First-principles data

amorphous HfO2 with 6.7 OH per nm², reaction O-H* + HfCp(OMe)3 → O-Hf(C5H5)(OMe)2* + MeOH (HfCp(OMe)3 = (cyclopentadienyl)trimethoxohafnium) at a full inhibitor layer of bis(dimethylamino)dimethylsilane (bound by SiMe2(NMe2)2 + H* → SiC4H12N* + C2H7N; 1.7 per nm²), less one molecule per cell,, 1.19 nm² cell, gas at 10 Pa
functional: transition-state theory on HSE06-D3(BJ)//r²SCAN+rVV10
remark: not checked against measurements; one patch of a glass that a learned potential made; with estimated vibrations
E_a(from adsorbed state, 250 °C) in the Arrhenius rate law: 0.41 eV
log10 of the rate constant from the adsorbed state in s⁻¹ at 250 °C: 9.2
log10 of the reverse rate constant in s⁻¹ at 250 °C: 13.0
base-10 logarithm of the reactive sticking coefficient, 250 °C: 0.0